We ran r2SCAN+rVV10 on In4Al15BAs20 [#1] and found that its bulk modulus K is 75 GPa.
When Ca2TiSnSi2O10 [#2] is calculated with HSE06, the magnetization M is 0.0 μB per atom.